Calculated properties

compound & case & theory & remark & shortest bond from adsorbate N to surface Ru [Å] \\
\hline
tBuNH2 adsorbed on bare RuAl(110) & adsorbed without dissociation, 1.00/nm² & vdW-DF2 & - & 2.40 \\
adsorbed NH3 on clean RuO2(110) & adsorbed without dissociation, 0.85/nm² & vdW-DF2 & - & 2.21 \\
NO on 1 ML fcc-site H preadsorbed on Ru(0001) & adsorbed without dissociation, 0.99/nm² & RPBE & a bond of the surface opens & 2.06 \\